Simulation summary

crystal & space group & system & method & remark & result \\
\hline
bixbyite In2O3 & Ia-3 & C on O's site, charge +2, C1 symmetry, local vibrational mode: the highest of 3, mainly a stretch of O-C & RPBE at r2SCAN's lattice & its lab check passed, but had no case like this & harmonic frequency ω 1404 cm⁻¹ \\
monoclinic ZrO2 & P21/c & F on O's site, charge 0, spin 1/2, on the O site with 3 Zr at a mean 2.09 Å, about C1 symmetry, nucleus: Zr with 6 O at 2.09 to 2.29 Å and 1 F at 2.22 Å, with the most spin & DD-PBE0 on HSE06 geometries & not checked against measurements & CQ(⁹¹Zr) -23.9 MHz \\
single Pt adatom on a freestanding 1T-HfS2 monolayer & - & - & rev-vdW-DF2 & not checked against measurements & binding energy of the free neutral atom to the sheet (positive if bound) 4.62 eV \\
t-Hf0.5Zr0.5O2:Ba (P42/nmc) with 3.12% Ba on the cation sublattice and 1.56% charge-compensating V_O on the O sublattice & - & on a (111) polar-phase template at -2% epitaxial strain, in its own energetically favored orientation, one Zr16Hf15BaO63 quasirandom configuration & r2SCAN+rVV10 & not checked against measurements; the tetragonal cell is distorted, and is tetragonal only on average & ⟨ε∞⟩ 4.84 \\
single Sc atom on free-standing graphene with a six-atom vacancy (one ring removed) whose 6 edge atoms are substituted by N & - & - & RPBE on r2SCAN+rVV10 geometries & the same calculation in r2SCAN+rVV10 missed its lab check & E_ads at the most favorable site, referenced to the isolated atom, positive for binding 6.72 eV; most favourable site energy, adatom on the perfect sheet taken as zero -5.86 eV \\
Ag-substituted tetragonal MoSi2(112) (Si-terminated, one Si → Ag, site depth 0.5 Å) & - & - & RPBE on rescaled rev-vdW-DF2 geometries & the same calculation in rev-vdW-DF2 missed its lab check on pure metals & E_sub (Ag replacing Si, solid Ag and Si as references) 0.48 eV; solute segregation energy (zero at the corresponding site 4.4 Å deep, negative where this site is more stable) -2.58 eV \\
gaseous InOCl & - & name: chlorooxoindium & B2GP-PLYP-D3(BJ)//ωB97X-D3(BJ) & not checked against measurements & VIE 9.85 eV; adiabatic IE 9.62 eV; vertical electron affinity (VEA) 1.00 eV; electron affinity E(optimized neutral) − E(optimized anion) 1.77 eV; negative-ion vertical detachment energy 3.19 eV \\
α-cristobalite SiO2(101) surface with 4.9 single silanol groups per nm² & - & C atom (in C7H15N2, which has no bond to the surface; bonded to 3 H and N; one of 2 alike) of reacted N,N'-dimethyl-2,4-pentanediimine (enamine) (turned into C7H15N2 (with H from the slab, with no bond to the surface)), surface coverage 0.61 nm⁻² & PBEsol ΔSCF on r2SCAN+rVV10 geometries & its lab check passed, but had no case like this; other products may be lower & C 1s XPS peak position on a binding-energy scale zeroed at the adsorbate-free surface's vacuum level and calibrated with one measured line 291.66 eV \\